First-principles data

near-interfacial oxygen vacancy in the SiO$_{2}$/Si(111) system, 4.5 Å from interface 1 in a-SiO$_{2}$, coordinated by 2 Si / hybrid DFT (HSE06) (remark: one site in one model; shallow levels aren't counted) / single stable charge state over the full range of E$_{F}$ in the Si gap 0.00 e
Si-rich hydrogenated amorphous silicon nitride (a-SiN:H, 13 at.% H, Si$_{52}$N$_{56}$H$_{16}$ supercell), reaction Si-Si + NH3 → Si-NH2 + H-Si of one molecule with one Si-Si bond, one bond of length 2.37 Å picked for a low product, attacked Si linked to 3 N and 1 Si, leaving Si linked to 3 N and 1 Si making 98°, 98° and 117° with the bond / rev-vdW-DF2 on r²SCAN+rVV10 geometries (remark: the same calculation in r2SCAN+rVV10 missed its lab check on reaction energies; the glass is a bond-switching model) / Δ$_{r}$E relative to the infinitely separated molecule and glass, negative if exoergic -2.22 eV
zinc-blende ZnTe, Sc at the Zn position, total magnetic moment 0 μB for q = +1 and 1 μB for q = 0 / HISS (remark: this method missed its lab check) / (1+/0) charge transition level above the VBM 1.67 eV / (1+/0) charge transition level below the CBM 0.96 eV
oxygen vacancy near the Al$_{2}$SiO$_{5}$/GaN(0001) interface, 3.3 Å into the amorphous Al2SiO5 from interface 2, the N face, (000-1), of GaN against Al2SiO5, at a site bonded to 1 Al + 1 Si, Fermi level at the VBM of GaN, against O2 molecules / DFT (r2SCAN) (remark: one site in one model; a nearby site is lower; a lower state of another sort isn't counted; includes a wider rearrangement of the stack; a lower structure may be missing; not checked against measurements) / formation energy (q = +2) 1.95 eV
amorphous In-Ga-Zn oxide (In:Ga:Zn = 1:4:1), Ga atom (bonded to 4 O at 1.79 to 1.89 Å), defect-free, quenched sample 5 / DFT (r2SCAN) (remark: such values missed their lab check; a learned potential made the glass) / C_Q (e²qQ/h) of ⁷¹Ga 15.7 MHz / EFG tensor asymmetry 0.43
YAG (YAG) (Ia$\bar{3}$d), Co at the Y position / r²SCAN with HSE06 band edges (remark: the carriers may be the host's own; a charge may not be stable; a further charge may be stable; this method missed its lab check) / highest stable defect charge state 2 e
borosilicate glass (BSG) with 4 B atoms per 15 Si atoms (Si$_{30}$B$_{8}$O$_{72}$ cell), one N2 molecule, deepest energy well in a single cell, centered 3.52 Å from the closest atom of the undisturbed matrix, with a closest contact of 3.24 Å between N and O / PBE0-D3(BJ) on r²SCAN+rVV10 geometries (remark: not checked against measurements; the glass is a bond-switching model) / dissolution energy (referenced to the free gas, negative if favorable) -0.32 eV
zinc-blende Si$_{0.5}$Ge$_{0.5}$, B at the Ge position paired with a Ge-site vacancy, atomically ordered alloy, net magnetization 0 μB/cell (q = -1), 1 μB/cell (q = -2), metastable structure at q = -1 / hybrid DFT (HSE06) (remark: the same atoms are lower as another defect; the spin is unsure; the pair isn't bound at some charges) / (1−/2−) charge transition level above the VBM 0.65 eV / (1−/2−) charge transition level below the CBM 0.44 eV
wurtzite aluminum nitride (P6$_{3}$mc), Ti at the Al position paired with Zr at the Al position, charge +1, spin 1/2, about Cs symmetry, nucleus: Al with 4 N at 1.88 to 1.93 Å, 3.0 Å from the atom with the most spin / r²SCAN on HSE06 geometries (remark: the isotropic part lacks core polarization) / ²⁷Al Fermi contact coupling A$_{iso}$ 24.0 MHz / b(²⁷Al) = (A$_{∥}$ − A$_{iso}$)/2 1.08 MHz
titanium disilicide (Fddd), free-standing (010) slab, 1.24 nm thick,, shortest axis: a, longest axis: c, atomic layers: 18, termination: Si on both faces (cut 0.72 Å above the next Ti layer), top-face adsorbate: ordered F, coverage: 4.9 atoms/nm² / DFT (r2SCAN) / relaxed interlayer spacing d_1,2 (layers numbered from the top) 0.396 Å / relaxed interlayer spacing d_2,3 (layers numbered from the top) 0.989 Å / relaxed interlayer spacing d_3,4 (layers numbered from the top) 0.466 Å
Ru(CO)$_{5}$* → Ru(CO)$_{4}$* + CO* on Al-terminated RuAl(100) with 5.0 C$_{2}$H$_{5}$ nm⁻² preadsorbed, supercell area of 1.61 nm² / harmonic transition-state theory on r²SCAN+rVV10//rev-vdW-DF2 (remark: the same calculation in rev-vdW-DF2 missed its lab check on clean surfaces' barriers; may be too fast, as any rise to the separated fragments isn't counted) / log10 of the rate constant of the forward reaction in s⁻¹ at 200 °C 0.4 / log10 of the rate constant of the forward reaction in s⁻¹ at 300 °C 2.6 / log10 of the rate constant of the forward reaction in s⁻¹ at 400 °C 4.2 / log10 of the reactive sticking probability at 300 °C, assuming no blocking by the layer -9.7
boron nitride (F$\bar{4}$3m), C at the B position paired with C at the N position, charge +1, spin 1/2, about Cs symmetry, nucleus: N with 4 B at 1.53 to 1.58 Å, 2.65 Å from the atom with the most spin / DD-PBE0 on HSE06 geometries / isotropic part of the nitrogen-14 hyperfine tensor 1.30 MHz / ¹⁴N dipolar HFCC A$_{dip}$ (A∥ = A$_{iso}$ + 2A_dip) 2.16 MHz / ¹⁴N NQCC 0.40 MHz / spin density integrated over the atom's Voronoi cell 0.031 electrons
solid Al2(tmeda)(Me)6, molecular crystal, SG P21/c, 2 f.u./primitive cell / r²SCAN-D4//rev-vdW-DF2 (remark: the same calculation in rev-vdW-DF2 missed its lab check on differences between like compounds; melting and decomposition are ignored; this method overstates metal-organics' vapor pressures, on average over tenfold) / common logarithm of the equilibrium vapor pressure in Pa at 100 °C 1.4
a-InGaZnO (In:Ga:Zn = 2:1:3), O atom (bonded to 2 In and 2 Zn; 3.21 Å from the defect) at an O vacancy holding one H (charge -1; as H on metal; the missing O was bonded to 1 In and 3 Zn; nearest metals Zn at 2.0 Å, Zn at 2.2 Å, In at 2.2 Å, Zn at 2.4 Å and Zn at 3.2 Å) / DFT (r2SCAN) (remark: such values missed their lab check; a learned potential made the glass; it may ionize in a larger cell; metals trap two of the electrons, and in HSE06 such forms are almost never as stable as charge +1) / oxygen-17 quadrupolar coupling C_Q 4.03 MHz / EFG tensor asymmetry 0.60
NH2 adsorbed on Ir(211) precovered with 1.6 (Cp) per nm², 1.82 nm² cell / optB88-vdW//rev-vdW-DF2 (remark: the same calculation in rev-vdW-DF2 missed its lab check on clean surfaces) / formation energy (reference species: NH$_{3}$(g), H$_{2}$(g)) -1.10 eV
divanadium nitride (P$\bar{3}$1m), Ta diffusion via vacancies, V-site substitutional–vacancy pair, vacancy also on the V site / PBEsol on r²SCAN geometries (remark: not checked against measurements) / solute–vacancy binding enthalpy at 0 K (positive when the pair is bound) 0.21 eV
reactant-side complex of the gas-phase abstraction Nb(N(CH$_{3}$)$_{2}$)5 + CH$_{3}$ = Nb(CH$_{3}$NCH$_{2}$)(N(CH$_{3}$)$_{2}$)4 + CH$_{4}$, doublet state / r²SCAN-D4//ωB97X-D3(BJ) (remark: not checked against measurements) / 298 K enthalpy referenced to the isolated reactants -4.1 kJ mol⁻¹
amorphous In-Zn oxide (In:Zn = 2:1), In atom (bonded to 6 O; 3.95 Å from the defect) at an O vacancy holding one H (charge -1; as H on metal; the missing O was bonded to 3 In; nearest metals In at 1.8 Å, In at 2.1 Å, In at 2.7 Å, In at 3.5 Å and In at 3.6 Å) / DFT (r2SCAN) (remark: not checked against measurements; a learned potential made the glass; it may ionize in a larger cell; metals trap two of the electrons, and in HSE06 such forms are almost never as stable as charge +1; without the cell's charged background, about 0.2 eV higher per unit of positive charge; with the core hole its sign may differ) / initial-state In 1s core-level binding energy shift relative to the In average in the defect-free film -0.30 eV / defect-induced initial-state shift in the In 1s binding energy of the same atom -0.02 eV
amorphous In-Ga-Zn oxide (In:Ga:Zn = 3:2:1), In atom (bonded to 6 O; 3.40 Å from the defect) (the higher in coupling of 2 such) at an O vacancy holding one H (charge +1; as H on metal; the missing O was bonded to 2 In and 1 Ga; nearest metals In at 1.9 Å, In at 2.1 Å, Ga at 2.7 Å, Ga at 3.1 Å and Ga at 3.4 Å) / DFT (r2SCAN) (remark: such values missed their lab check, which had only other elements; a learned potential made the glass) / quadrupole coupling constant C_Q of ¹¹⁵In -208 MHz / EFG tensor asymmetry 0.40
Ga on Al's site near the interface of amorphous Al2O3 on amorphous InGaZn4O7, 5.1 Å into the amorphous Al2O3 from interface 2, at a site bonded to 5 O, Fermi level at the VBM of amorphous InGaZn4O7, against α-Ga and fcc Al / DFT (r2SCAN) (remark: one site in one model; not checked against measurements) / formation energy (q = 0) 2.95 eV
Ge-site-doped SiGe (F-43m) with 3.7×10²⁰ Pb atoms per cm³ (1.56% of that sublattice), periodically doped ordered alloy, neutral impurities, r2SCAN cell parameters from before doping, excluding SOC / HSE06 on r²SCAN geometries (remark: not checked against measurements) / E$_{c}$(L) − E$_{CBM}$ in the undoped host 0.427 eV / change from undoped to doped in the band-edge-referenced energy of the L conduction valley -0.004 eV
Ge-for-Ta substitution in amorphous Ta$_{4}$N, average over sites / RPBE on r²SCAN geometries (remark: not checked against measurements; a learned potential made the glass; some hops don't start from their lowest state; some hops differ from the host atom's; sites were chosen for an easy hop of the host's atom) / defect-pair binding energy with a neighbouring V_Ta (positive: attractive, negative: repulsive) 0.08 eV
zinc-blende gallium arsenide (F$\bar{4}$3m), B at the Ga position paired with Sn at the Ga position, charge state +1, Cs symmetry / PBEsol at r²SCAN's lattice / mean bond length d_B–As from the defect B to its 4 nearest As atoms (64-atom host supercell, 1×1×1 k-mesh) 2.161 Å
GaN(0001), with three Cl for every four top Ga atoms, one impact of a neutral 25 eV Ar atom, incident along the normal, on a line that passes 1.42 Å from Cl 1.8 Å above the top and 0.16 Å from Ga 0.1 Å below the top, slab at 0 K, at the moment of the greatest force on the projectile / r²SCAN molecular dynamics (remark: one trajectory, not a mean) / force on the incident particle 16.0 eV/Å / distance between the projectile and the nearest Ga atom 1.80 Å / depth of the impinging particle referenced to the topmost atom of the host (positive downwards) -1.19 Å / E$_{kin}$,proj 4.78 eV